Calculated properties

According to optB86b-vdW, a boron phosphide layer on WSSe (S bottom, W middle, Se top) in AbA Ac stacking (atomic planes listed from the bottom, A/B/C for anions, layers strained to share one in-plane unit cell) (remark: not checked against measurements) has an electrostatic potential step (vacuum above minus below) of 791.5 mV.
According to optB88-vdW on rev-vdW-DF2 geometries, an ordered monolayer of the carboxylic acid C13H23F3O2 (R-COOH → RCOO* + ½ H2, R = 12,12,12-trifluorododecyl) on pristine (0001) facet of Co (areal density 3.81 nm⁻², 1-molecule supercell) (remark: not checked against measurements; noisy by about 0.05 eV) has a work function of the uncoated surface of 5.23 eV.
According to RPBE//r2SCAN+rVV10, the reaction HCl(g) → Cl(surface) + 1/2 H2(g) on originally adsorbate-free diamond(100) with rows of non-buckled dimers in 2×1 order, with 2.0 Cl nm⁻² added by adsorption (1.01 nm² slab cell) (remark: r2SCAN+rVV10 missed its lab check on metals; r2SCAN+rVV10's magnetism here may be an artefact) has a mean reaction energy (from zero up to this coverage) of -0.78 eV.
At the r2SCAN on HSE06 geometries level, the aluminum-vacancy pair (Al_Si–V_O) in zircon-type HfSiO₄ (spin-1/2 center with charge 0, near-Cs symmetry) shows a net spin on all the Al atoms of 0.41 electrons, a net spin on all the Hf atoms of 0.27 electrons, a net spin on all the O atoms of 0.32 electrons and a net spin on all the Si atoms of 0.01 electrons.
According to LAK ΔSCF on r2SCAN geometries, a Ta atom (bonded to 6 N at 2.24 to 2.30 Å and 1 Ta at 2.79 Å; 2.2 Å into the electrode from the electrode's outer plane) in a stack of TaN(001)/a-Al₂O₃/TaN(001) stack (remark: atoms' shifts narrowly missed their lab check; one small model of the interface; the stack has a lower, rebuilt form) has a difference of the Ta 4f binding energy from that of gaseous TaF5 (the solid's counted from the Fermi level, and the gas's from the vacuum level) of -12.04 eV and a core-level Ta 4f binding-energy shift (relative to the mean line inside the electrode) of -0.35 eV.
At the HSE06-D3(BJ)//r2SCAN+rVV10 with a CCSD(T) cluster correction level, the etch step (*N)2(*NH)Si(OH) + HF(g) + NH3(g) → (*N)(*NH)SiF(OH) + *NH + NH3(g) (HF breaking the Si-N back bond (to *N), with NH3 as the proton's relay) on β-Si₃N₄(0001) surface with 6.0 OH groups and 6.0 NH groups per nm² (A_cell = 1.50 nm²) (remark: not checked against measurements; a proton is already shared or passed in the adsorbed state; the surface is metastable, as it has a lower form) shows a co-adsorption energy of both molecules before reaction (negative if bound) of -1.22 eV.
At the HSE06 + one-dimensional multiphonon theory level, substitutional cobalt on the silicon site in β-SiC (spin-polarized, total moment 3 μB at charge state 0 and 4 μB at charge state -1, not the lowest-energy structure but a metastable one at charge state 0) (remark: the spin is unsure; other routes probably dominate; such values missed their lab check badly, and real capture can be far faster) shows a direct multiphonon capture cross-section at 300 K (electron capture at charge 0) of 3.1e-21 cm², a direct multiphonon capture cross-section at 150 K (electron capture at charge 0) of 2.2e-21 cm², a direct multiphonon capture cross-section at 450 K (electron capture at charge 0) of 6.7e-21 cm², a direct multiphonon capture coefficient at 300 K (electron capture at charge 0) of 6.5e-14 cm³/s and an activation energy of the capture cross-section near 300 K (electron capture at charge 0) of 0.03 eV.
According to HSE, O on As's site next to Sn on Ga's site in zinc-blende GaAs in F-43m (charge +1, spin 1/2, about C3v symmetry, nucleus: As with 4 Ga at 2.45 to 2.46 Å, 6.26 Å from the atom with the most spin, mean of 3 alike) (remark: this charge is never the stable one) has a quadrupole coupling eQVzz/h of ⁷⁵As of 7.52 MHz, a field-gradient asymmetry η of 0.25, a net spin on the atom (in its Voronoi cell) of 0.021 electrons, a net s spin on the atom (in its PAW sphere) of 0.001 electrons and a net p spin on the atom (in its PAW sphere) of 0.011 electrons.